Computed values

[PBEsol] LiZrIrSn [P4/nmm]: density of states N(E) averaged over approximately EF ± 0.4 eV = 0.540 states/eV per atom, total energy with respect to the F-43m-ordered phase = 342.3 meV per atom
[HSE12] Co-Pd-In compound CoPd4In3 [P2/m], +1.6% biaxial strain parallel to (001), zero out-of-plane strain: density of states N(E) averaged over approximately EF ± 0.4 eV = 0.256 states/eV per atom, maximum site-projected spin moment = 2.014 μ_B
[GFN1-xTB (tight binding)] Ge3Si2C [P3m1], +2% biaxial strain parallel to (10-10), zero out-of-plane strain: density of states N(E) averaged over approximately EF ± 0.4 eV = 0.210 states/eV per atom, strain energy per atom = 9.038 meV per atom, mean in-plane stress σ∥ (positive = tensile) = 3.537 GPa
[LDA] vanadium cobalt germanide VCoGe [Pnma] (remark: doubtful: the average over energy may be far from the value at the Fermi level itself, and can even change the other way): density of states N(E) averaged over approximately EF ± 0.4 eV = 0.923 states/eV per atom